First-principles data

We ran DFT (PBEsol) on HfZr$_{2}$ (P6/mmm, no. 191) and found that its mass per unit volume is 9.15 g/cm3 and its electronic density of states at the Fermi level N(E$_{F}$) is 0.72 per eV per atom.
We ran r2SCAN+rVV10 on RbRh$_{2}$As$_{2}$ (I4/mmm, no. 139) and found that its net magnetization is 0.0 μB/atom.